First-principles data

WC gives VNbTaO6 (space group No. 8) (120° spin spiral) a theoretical band gap of 0.3 eV.